Computed values

r²SCAN+rVV10 gives a neutral In vacancy defect in InSiTe3 in P-31m (In-rich limit) a defect formation energy of 3.08 eV.